- orthorhombic Pt1 Sc2 Si2 (Immm, no. 71): r2SCAN colour CIELAB (L*) 73, colour CIELAB (a*) 1, colour CIELAB (b*) 4, colour CIELAB (C*) 4